Simulation summary

hexagonal MnFeP (P-62m)
functional: DFT (PBE)
formation energy: -0.55 eV/atom

Y2Pd2Pb (P4/mbm)
functional: DFT (PBE)
formation energy: -0.84 eV/atom

Li2CuTaSe4 (Pma2)
functional: hybrid DFT (HSE06)
formation energy: -1.00 eV/atom

Rh2CrSb (I4/mmm)
functional: DFT (PBE)
formation energy: -0.24 eV/atom

Ti5Se8 (P-3m1)
functional: DFT (PBEsol)
formation energy: -1.21 eV/atom

Ag2MnIn (Fm-3m)
functional: DFT (r2SCAN)
formation energy: -0.02 eV/atom

La2ZnTiO6 (P21/c)
functional: r²SCANh
formation energy: -3.31 eV/atom

Cs2Au3Se2Cl (R-3m)
functional: DFT (PBE)
formation energy: -0.82 eV/atom